Compound & Symmetry & System & Theory & Remark & Result \\
\hline
cubic Pt₆Y₂B & No. 225 & - & r2SCAN & - & theoretical density 15.34 g/cc; mean nearest-neighbour distance 2.332 Å; a-axis lattice constant 8.380 Å; mean first-shell distance at the Pt site 2.151 Å \\
monoclinic Cd₂Zn₂Se₃Te & No. 6 & - & PBEsol & - & atomic volume 26.5 Å3/atom \\
TaRh & P4/mmm & - & PET-OMAD-S (machine-learned potential) & without LO-TO splitting & maximum zone-center phonon frequency (no LO-TO splitting) 193 1/cm \\
monoclinic In₂SbGaAlAs₅ & No. 8 & +4.5% uniaxial strain along [001], other dimensions held & GLLB-SC & - & computed Eg (direct) 1.007 eV \\
CdSn4S5 & R-3m & - & HSE06 & - & formation enthalpy -0.40 eV/atom \\
hexagonal Hf₂S (dihafnium sulfide) & No. 194 & +2.4% uniaxial strain along [11-20], other dimensions held & PBEsol & - & N(E) within ~0.2 eV of EF 0.433 states/eV per atom; total energy per atom referenced to zero strain 6.671 meV/atom; uniaxial stress (+ tensile, − compressive) 4.727 GPa \\
orthorhombic Mg₃S₂Se & No. 71 & - & r²SCAN50 & - & computed Eg (direct) 5.817 eV \\
orthorhombic ZnSiO₃ (zinc metasilicate) & No. 38 & on the lattice of ZnGeO3 & GW (G₀W₀@r²SCAN) & - & computed energy gap 5.49 eV \\